Computed values

Calculations on an O atom (bonded to 2 In and 2 Zn; 2.95 Å from the defect) at an O vacancy (charge +2; the missing O was bonded to 2 In and 1 Zn; nearest metals Zn at 2.3 Å, In at 2.3 Å, In at 2.5 Å, Zn at 3.0 Å and Zn at 3.1 Å) in amorphous In-Zn oxide (In:Zn = 5:1) with LAK on r²SCAN geometries (remark: such values missed their lab check; a learned potential made the glass) yield a ¹⁷O NMR quadrupolar coupling parameter C_Q of 1.51 MHz. Calculations on an extra Rh atom in amorphous SiO2 of low density (Fermi level at mid-gap) with PBEsol on r²SCAN geometries (remark: not checked against measurements; the glass is a bond-switching model) yield a preferred charge state of 0.00 e. Calculations on Rh/Ag(100), single adatom at a close-packed step with r²SCAN+rVV10 (remark: the adatom is metastable, as it's lower once it enters or rearranges the surface) yield a nearest-neighbor Ag distance at the step foot of 2.63 Å, a Bader net atomic charge at the bottom of the step of -0.20 e and a Hirshfeld local magnetic moment magnitude at the bottom of the step of 0.24 Bohr magnetons. With r2SCAN, we obtain for the Pt interstitial in divanadium nitride (space group P-31m, #162) (remark: not checked against measurements) a Pt defect formation energy (reference: elemental bulk Pt) of 4.63 eV.